DFT results

crystal  symmetry  system  functional  remark  result
Ag3Co3SeS5  Cm  -  r²SCAN+rVV10  -  formation energy -0.43 eV/atom
CaLu2Ru  P4/mmm  -  r²SCAN  -  phonon-limited resistivity at 300 K 10.4 μΩ cm
HgTe  P42/mnm  -  Stillinger-Weber (force field)  -  lowest optical phonon at the zone centre (negative if imaginary) 15.45 cm⁻¹
rhombohedral Ga4Al3P3Sb4  R3m, No. 160  -  LDA  doubtful: it includes the strain energy of another functional's geometry  formation energy -0.19 eV/atom
cubic tantalum aluminum fluoride TaAlF6  Fm-3m, No. 225  -  r²SCAN  -  formation energy -2.92 eV/atom
trigonal Cs3ClBr2  P-3m1, No. 164  -  GGA-PBEsol  without LO-TO splitting  highest zone-center phonon frequency 124 cm-1
monoclinic MgSnP2O8  C2/m, No. 12  biaxially strained by -1% in the (100) plane  GGA-PBEsol  -  lowest optical phonon at the zone centre (negative if imaginary) 149.8 cm⁻¹; mean electronic relative permittivity 3.110; long-wavelength refractive index (mean over directions) 1.764
CoMn3B2  Fmm2  on the lattice of PdMn3B2  optB86b-vdW  -  net magnetic moment 1.28 μB/atom
orthorhombic gallium aluminum arsenide GaAlAs2  Pmm2, No. 25  -  r²SCAN  -  static dielectric constant 11.7
cubic Y-Ag-In compound YAg2In  Fm-3m, No. 225  -  r²SCAN  -  phonon-limited resistivity at 300 K 21.2 μΩ cm
tetragonal potassium calcium arsenide KCaAs  P4/nmm, No. 129  -  WC+SOC  -  calculated smallest direct gap 1.422 eV
tetragonal silver titanium sulfide Ag4TiS4  I-42m, No. 121  -  GGA-PBEsol  -  bulk modulus 57 GPa